At the r2SCAN+rVV10 level, the reaction Si-Si + HCl → Si-Cl + H-Si of one molecule with one Si-Si bond in hydrogenated amorphous silicon-carbon alloy (a-SiC:H) with 42 at.% H (model composition Si₄₀C₄₄H₆₀) (at one 2.49 Å bond picked for a low product, with the attacked Si bonded to 1 H, 2 C and 1 Si, and the leaving Si to 3 C and 1 Si at angles of 98°, 107° and 135° to the bond, with the molecule beside it, before it reacts) (remark: the glass is a bond-switching model) shows a net charge on the attacked Si by Bader partitioning of 2.14 e, an atoms-in-molecules (AIM) net charge of the leaving silicon of 1.84 e, an AIM charge on the chlorine atom from the reactant molecule of -0.38 e and a q_Bader(transferred H) of 0.32 e. According to r2SCAN+rVV10, the reaction Si-H + H2O → Si-OH + H2 of one molecule with one Si-H bond in silicon-rich hydrogenated amorphous silicon nitride (SiN:H) with 13% H (modelled as Si52N56H16) (at one 1.49 Å bond picked as typical, with the attacked Si bonded to 1 H, 1 N and 2 Si, and the leaving H to 1 Si, at the transition state) (remark: the glass is a bond-switching model) has a net charge on the attacked Si by Bader partitioning of 1.80 e, an atoms-in-molecules (AIM) net charge of the leaving hydrogen of -0.59 e, an AIM charge on the oxygen atom from the reactant molecule of -1.38 e and a q_Bader(transferred H) of 0.50 e. According to r2SCAN+rVV10, the reaction Si-H + NH3 → Si-NH2 + H2 of one molecule with one Si-H bond in amorphous hydrogenated silicon nitride (SiN:H) with 20 atomic percent hydrogen (simulation cell Si₄₄N₆₂H₂₆) (at one 1.48 Å bond picked for a low transition state, with the attacked Si bonded to H at 1.48, N at 1.78, N at 1.81 and N at 1.82 Å, and the leaving H to 1 Si, in the product) (remark: the glass is a bond-switching model) has a net charge on the attacked Si by Bader partitioning of 3.07 e and an AIM charge on the nitrogen atom from the reactant molecule of -1.61 e. According to r2SCAN+rVV10, the reaction Si-Si + HF → Si-F + H-Si of one molecule with one Si-Si bond in amorphous SiOₓ with x = 1.5 (modelled as Si44O66) (at one 2.32 Å bond picked as typical, with the attacked Si bonded to 3 O and 1 Si, and the leaving Si to 2 O and 2 Si at angles of 97°, 109° and 130° to the bond, with the molecule beside it, before it reacts) (remark: the glass is a bond-switching model) has a net charge on the attacked Si by Bader partitioning of 2.48 e, an atoms-in-molecules (AIM) net charge of the leaving silicon of 1.55 e, an AIM charge on the fluorine atom from the reactant molecule of -0.82 e and a q_Bader(transferred H) of 0.74 e. At the r2SCAN+rVV10 level, the reaction Si-O + H2O → Si-OH + H-O of one molecule with one Si-O bond in amorphous SiOCN with 11 at.% H (Si₄₀O₄₀N₁₈C₁₀H₁₄ model) (in the pre-reaction complex at one 1.65 Å bond selected for its low-energy transition state, attacked Si coordinated to 2 O and 2 N, leaving O to 2 Si at 134° to that bond) (remark: the glass is a bond-switching model) shows a net charge on the attacked Si by Bader partitioning of 3.18 e, an atoms-in-molecules (AIM) net charge of the leaving oxygen of -1.63 e, an AIM charge on the oxygen atom from the reactant molecule of -1.25 e and a q_Bader(transferred H) of 0.62 e. At the r2SCAN+rVV10 level, the reaction Si-H + CH3OH → Si-OCH3 + H2 of one molecule with one Si-H bond in a-SiCN:H with 39 at.% H (modeled as Si₃₆N₂₂C₂₈H₅₄) (at one 1.49 Å bond picked as typical, with the attacked Si bonded to 2 H and 2 C, and the leaving H to 1 Si, in the product) (remark: the glass is a bond-switching model) shows a net charge on the attacked Si by Bader partitioning of 2.88 e and an AIM charge on the oxygen atom from the reactant molecule of -1.41 e. At the r2SCAN+rVV10 level, the reaction Si-O + HF → Si-F + H-O of one molecule with one Si-O bond in porous carbon-doped oxide (SiCOH) with a methyl-to-silicon ratio of 2:3 (Si₂₇C₁₈O₄₅H₅₄ supercell) (transition structure for one 1.62 Å bond taken as typical, between an attacked Si with 3 O and 1 C nearest neighbours and a leaving O with 2 Si at 141° to the bond) (remark: the glass is a bond-switching model) shows a net charge on the attacked Si by Bader partitioning of 3.14 e, an atoms-in-molecules (AIM) net charge of the leaving oxygen of -1.55 e, an AIM charge on the fluorine atom from the reactant molecule of -0.81 e and a q_Bader(transferred H) of 0.68 e. At the r2SCAN+rVV10 level, the reaction Si-N + HF → Si-F + H-N of one molecule with one Si-N bond in Si₂N₂O glass (final state of the reaction at one typical site: 1.75 Å bond, attacked Si with 4 N neighbors, leaving N with 3 Si neighbors, angles to the bond 109° and 121°) (remark: a learned potential made the glass; the attacked bond doesn't fully break) shows a net charge on the attacked Si by Bader partitioning of 3.14 e, an atoms-in-molecules (AIM) net charge of the leaving nitrogen of -1.97 e, an AIM charge on the fluorine atom from the reactant molecule of -0.88 e and a q_Bader(transferred H) of 0.46 e. At the r2SCAN+rVV10 level, the reaction Si-Si + NH3 → Si-NH2 + H-Si of one molecule with one Si-Si bond in amorphous hydrogenated silicon with 10 at.% hydrogen content (simulated as H₁₂Si₁₀₈) (at one 2.45 Å bond picked for a low product, with the attacked Si bonded to 1 H and 3 Si, and the leaving Si to 4 Si at angles of 109°, 119° and 122° to the bond, in the product) (remark: a learned potential made the glass) shows a net charge on the attacked Si by Bader partitioning of 1.57 e, an atoms-in-molecules (AIM) net charge of the leaving silicon of 0.63 e, an AIM charge on the nitrogen atom from the reactant molecule of -1.62 e and a q_Bader(transferred H) of -0.64 e. According to r2SCAN+rVV10, the reaction Si-F + HCl → Si-Cl + HF of one molecule with one Si-F bond in fluorinated silica glass (SiOF) at 7 at.% F (simulated as Si₃₆F₈O₆₈) (at one 1.58 Å bond picked for a low product, with the attacked Si bonded to 1 F and 3 O, and the leaving F to 1 Si, with the molecule beside it, before it reacts) (remark: the glass is a bond-switching model) has a net charge on the attacked Si by Bader partitioning of 3.28 e, an atoms-in-molecules (AIM) net charge of the leaving fluorine of -0.84 e, an AIM charge on the chlorine atom from the reactant molecule of -0.33 e and a q_Bader(transferred H) of 0.34 e. At the r2SCAN+rVV10 level, the reaction Si-O + HF → Si-F + H-O of one molecule with one Si-O bond in Zn₂SiO₄ glass (at one 1.65 Å bond picked as typical, with the attacked Si bonded to 4 O, and the leaving O to 1 Si and 2 Zn at angles of 117° and 134° to the bond, with the molecule beside it, before it reacts) (remark: a learned potential made the glass) shows a net charge on the attacked Si by Bader partitioning of 3.22 e, an atoms-in-molecules (AIM) net charge of the leaving oxygen of -1.47 e, an AIM charge on the fluorine atom from the reactant molecule of -0.79 e and a q_Bader(transferred H) of 0.71 e. At the r2SCAN+rVV10 level, the reaction Si-O + HF → Si-F + H-O of one molecule with one Si-O bond in amorphous MgSiO3 (at one 1.61 Å bond picked as typical, with the attacked Si bonded to 4 O, and the leaving O to 2 Si and 1 Mg at angles of 126° and 130° to the bond, in the product) (remark: a learned potential made the glass; other bonds change too; the attacked bond doesn't fully break) shows a net charge on the attacked Si by Bader partitioning of 3.28 e, an atoms-in-molecules (AIM) net charge of the leaving oxygen of -1.49 e, an AIM charge on the fluorine atom from the reactant molecule of -0.87 e and a q_Bader(transferred H) of 0.65 e. At the r2SCAN+rVV10 level, the reaction Si-O + H2O → Si-OH + H-O of one molecule with one Si-O bond in amorphous SiO2 with one OH group to six Si (modelled as Si36O75H6) (at one 1.62 Å bond picked as typical, with the attacked Si bonded to 4 O, and the leaving O to 2 Si at an angle of 142° to the bond, in the product) (remark: the glass is a bond-switching model) shows a net charge on the attacked Si by Bader partitioning of 3.24 e, an atoms-in-molecules (AIM) net charge of the leaving oxygen of -1.49 e, an AIM charge on the oxygen atom from the reactant molecule of -1.47 e and a q_Bader(transferred H) of 0.66 e. According to r2SCAN+rVV10, the reaction Si-O + H2 → Si-H + H-O of one molecule with one Si-O bond in SiO₂ glass (reacted configuration for one typical 1.62 Å bond, starting first shell of attacked Si: 4 O, of departing O: 2 Si, starting angle at O 139°) (remark: a learned potential made the glass) has a net charge on the attacked Si by Bader partitioning of 3.11 e, an atoms-in-molecules (AIM) net charge of the leaving oxygen of -1.50 e, a Bader charge on the attacking H atom of the molecule of -0.66 e and a q_Bader(transferred H) of 0.68 e. At the r2SCAN+rVV10 level, the reaction Si-C + H2O → Si-OH + H-C of one molecule with one Si-C bond in organosilicate glass (SiCOH) with CH2 as a quarter of its bridges (modelled as Si32C16O48H32) (at one 1.84 Å bond picked for a low transition state, with the attacked Si bonded to 2 O and 2 C, and the leaving C to 2 H and 2 Si at angles of 105°, 113° and 122° to the bond, at the transition state) (remark: the glass is a bond-switching model) shows a net charge on the attacked Si by Bader partitioning of 3.08 e, an atoms-in-molecules (AIM) net charge of the leaving carbon of -1.32 e, an AIM charge on the oxygen atom from the reactant molecule of -1.38 e and a q_Bader(transferred H) of 0.46 e. At the r2SCAN+rVV10 level, the reaction Si-O + H2O → Si-OH + H-O of one molecule with one Si-O bond in BSG oxide with a 4:15 B-to-Si atomic ratio (simulation cell Si₃₀B₈O₇₂) (reacted configuration for one typical 1.63 Å bond, starting first shell of attacked Si: 4 O, of departing O: 2 Si, starting angle at O 140°) (remark: the glass is a bond-switching model) shows a net charge on the attacked Si by Bader partitioning of 3.26 e, an atoms-in-molecules (AIM) net charge of the leaving oxygen of -1.48 e, an AIM charge on the oxygen atom from the reactant molecule of -1.50 e and a q_Bader(transferred H) of 0.68 e. According to r2SCAN+rVV10, the reaction Si-O + HCl → Si-Cl + H-O of one molecule with one Si-O bond in Si₃₀C₁₀O₅₅H₃₀ supercell representing OSG (SiCOH) with 1 terminal methyl per 3 Si (in the reactant complex for cleavage of one typical Si–O bond (length 1.62 Å, Si–O–Si angle 132°, Si center bound to 4 O, departing O to 2 Si)) (remark: the glass is a bond-switching model) has a net charge on the attacked Si by Bader partitioning of 3.27 e, an atoms-in-molecules (AIM) net charge of the leaving oxygen of -1.63 e, an AIM charge on the chlorine atom from the reactant molecule of -0.40 e and a q_Bader(transferred H) of 0.37 e. According to r2SCAN+rVV10, the reaction Si-N + H2 → Si-H + H-N of one molecule with one Si-N bond in amorphous SiBCN with 8 at.% H (Si₂₈B₂₄N₅₄C₈H₁₀ model) (at one 1.97 Å bond picked for a low transition state, with the attacked Si bonded to 4 N, and the leaving N to 1 B and 3 Si at angles of 82°, 106° and 126° to the bond, at the transition state) (remark: the glass is a bond-switching model) has a net charge on the attacked Si by Bader partitioning of 3.01 e, an atoms-in-molecules (AIM) net charge of the leaving nitrogen of -2.26 e, a Bader charge on the attacking H atom of the molecule of -0.12 e and a q_Bader(transferred H) of 0.08 e. According to r2SCAN+rVV10, the reaction Si-N + H2O → Si-OH + H-N of one molecule with one Si-N bond in Hf₂Si₂O₅N₂ glass (at one 1.78 Å bond picked for a low transition state and for a low product, with the attacked Si bonded to 3 O and 1 N, and the leaving N to 3 Si at angles of 116° and 120° to the bond, before the molecule comes) (remark: a learned potential made the glass) has a net charge on the attacked Si by Bader partitioning of 3.21 e and an atoms-in-molecules (AIM) net charge of the leaving nitrogen of -2.30 e. According to r2SCAN+rVV10, the reaction Si-O + HF → Si-F + H-O of one molecule with one Si-O bond in phosphosilicate glass (PSG) with P:Si = 1:8 (Si₃₂P₄O₇₄ model) (single site picked for low TS energy, d(Si–O) = 1.63 Å, attacked Si coordination 4 O, leaving O coordination 2 Si, ∠Si–O–Si = 127°, results at the TS) (remark: the glass is a bond-switching model) has a net charge on the attacked Si by Bader partitioning of 3.28 e, an atoms-in-molecules (AIM) net charge of the leaving oxygen of -1.57 e, an AIM charge on the fluorine atom from the reactant molecule of -0.79 e and a q_Bader(transferred H) of 0.70 e. According to r2SCAN+rVV10, the reaction Si-N + HF → Si-F + H-N of one molecule with one Si-N bond in a-SiCN:H with 21 at.% H (modeled as Si₄₆N₃₂C₂₆H₂₈) (at one 1.81 Å bond picked for a low transition state, with the attacked Si bonded to 2 N and 2 C, and the leaving N to 3 Si at angles of 95° and 130° to the bond, before the molecule comes) (remark: the glass is a bond-switching model) has a net charge on the attacked Si by Bader partitioning of 2.90 e and an atoms-in-molecules (AIM) net charge of the leaving nitrogen of -2.30 e. According to r2SCAN+rVV10, the reaction Si-O + NH3 → Si-NH2 + H-O of one molecule with one Si-O bond in BPSG (Si₂₈B₆P₄O₇₅ model, Si:B:P = 14:3:2) (reacted configuration for one typical 1.61 Å bond, starting first shell of attacked Si: 4 O, of departing O: 2 Si, starting angle at O 150°) (remark: the glass is a bond-switching model) has a net charge on the attacked Si by Bader partitioning of 3.24 e, an atoms-in-molecules (AIM) net charge of the leaving oxygen of -1.49 e, an AIM charge on the nitrogen atom from the reactant molecule of -1.68 e and a q_Bader(transferred H) of 0.68 e. According to r2SCAN+rVV10, the reaction Si-O + H2O → Si-OH + H-O of one molecule with one Si-O bond in Si₂₂C₂₂O₃₃H₆₆ model of organosilicate glass (SiCOH) with a methyl-to-silicon ratio of 1 (local environment of one bond selected as typical: 1.62 Å long, 3 O and 1 C on the attacked Si, 2 Si on the outgoing O, whose other bond lies at 168° to it, in the pre-reaction complex) (remark: the glass is a bond-switching model) has a net charge on the attacked Si by Bader partitioning of 3.17 e, an atoms-in-molecules (AIM) net charge of the leaving oxygen of -1.65 e, an AIM charge on the oxygen atom from the reactant molecule of -1.27 e and a q_Bader(transferred H) of 0.63 e. According to r2SCAN+rVV10, the reaction Si-O + HF → Si-F + H-O of one molecule with one Si-O bond in amorphous Si₄₀O₇₀ (SiOₓ, x = 1.75) (initial state with the molecule next to one 1.63 Å bond chosen for a low-lying TS, where the attacked Si has 4 O neighbors and the leaving O has 2 Si, at 119° to that bond) (remark: the glass is a bond-switching model) has a net charge on the attacked Si by Bader partitioning of 3.26 e, an atoms-in-molecules (AIM) net charge of the leaving oxygen of -1.61 e, an AIM charge on the fluorine atom from the reactant molecule of -0.80 e and a q_Bader(transferred H) of 0.74 e. At the r2SCAN+rVV10 level, the reaction Si-O + H2O → Si-OH + H-O of one molecule with one Si-O bond in La₂Si₂O₇ glass (at one 1.61 Å bond picked for a low transition state, with the attacked Si bonded to 4 O, and the leaving O to 1 Si and 2 La at angles of 115° and 144° to the bond, in the product) (remark: a learned potential made the glass; other bonds change too; the attacked bond doesn't fully break) shows a net charge on the attacked Si by Bader partitioning of 3.23 e, an atoms-in-molecules (AIM) net charge of the leaving oxygen of -1.44 e, an AIM charge on the oxygen atom from the reactant molecule of -1.43 e and a q_Bader(transferred H) of 0.63 e.